Computed values

[r2SCAN+rVV10] As6Re3Si (I4/mmm): density = 10.45 g/cm³, energy above competing phases = 49 meV/atom, cohesive energy = 4.81 eV/atom
[r2SCAN meta-GGA] H10Y7Zn2 (I4/mmm), (105) face: surface energy = 1.11 J/m2
[r2SCAN meta-GGA] MnSc4 (I4/m), spin polarization neglected: density = 3.66 g/cm³, cohesive energy = 3.72 eV/atom, states at Fermi level = 0.843 per eV per atom
[r2SCAN+rVV10] SnGeO3 (R-3): volume = 14.6 Å³/atom
[r2SCAN meta-GGA] PbMg2O4 (Pnma): net magnetic moment = 0.00 μB/atom
[r2SCAN meta-GGA] Au6AlSi (Pmc21): density = 14.29 g/cm³, states at Fermi level = 0.29 per eV per atom
[r2SCAN+rVV10] MgP5PtSc3 (P-3m1): density = 4.63 g/cm³, energy above competing phases = 99 meV/atom, cohesive energy = 5.08 eV/atom, states at Fermi level = 0.17 per eV per atom
[r2SCAN meta-GGA] La4O9Y2 (C2/m): net magnetic moment = 0.00 μB/atom
[r2SCAN meta-GGA] Al2O6SiZn (Cmcm): volume = 9.4 Å³/atom
[r2SCAN+rVV10] F8PdZr (P-1): density = 4.46 g/cm³, energy above competing phases = 25 meV/atom, cohesive energy = 4.46 eV/atom
[AFQMC on cohesion (against r2SCAN+rVV10)] AgMoS4Tl (I-4): correction by AFQMC to the cohesive energy = -0.05 eV per atom
[r2SCAN meta-GGA] K3MoN3 (Cmcm), (110) face: surface energy = 0.63 J/m2
[r2SCAN meta-GGA] PdTe2 (P63mc): density = 7.58 g/cm³, energy above competing phases = 22 meV/atom, cohesive energy = 3.19 eV/atom, states at Fermi level = 0.42 per eV per atom; vs observed: PdTe2 (CdI2 type, P-3m1): density 8.29 g/cm³ (polycrystal)
[r2SCAN+DMFT at 600 K with a fixed double counting, paramagnetic] Co4In2Pd2Sc3Sn (Immm), double counting: fixed, bands: r2scan, kelvin: 600: paramagnet's gap by DMFT = 0.0 eV, paramagnet's largest lasting local moment along one axis by DMFT = 0.62 μB, largest instantaneous local moment along one axis by DMFT = 1.49 μB
[r2SCAN+U+rVV10] AsO3Ti (Fmm2): volume = 12.4 Å³/atom
[r2SCAN+U] GaTi4O8 (Cm): volume = 11.9 Å³/atom
[r2SCAN meta-GGA] FeRh2Sc (Fm-3m): density = 8.57 g/cm³, energy above competing phases = 41 meV/atom, cohesive energy = 5.51 eV/atom, states at Fermi level = 0.45 per eV per atom
[r2SCAN meta-GGA] Cd4ClH8K2MnO16 (P1): formation energy = -1.13 eV/atom
[r2SCAN meta-GGA] Ca2H6Ni (I4/mmm): largest atomic moment = 0.53 μB, magnetisation = 0.00 T, size of the spin polarisation at Fermi level = 0.00 %, lead of parallel spins over the best other order = -23 meV per magnetic atom
[r2SCAN+rVV10] BiTe3 (R-3m): calculated band gap = 0.57 eV
[r2SCAN+rVV10] IrSiTa (Pnma): formation energy = -0.88 eV/atom
[r2SCAN meta-GGA] In2NbO5 (Pc): volume = 13.7 Å³/atom
[r2SCAN meta-GGA] BaIr2O5 (R-3m): formation energy = -1.40 eV/atom
[r2SCAN+U] FFeLiO4S (P-1): formation energy = -2.01 eV/atom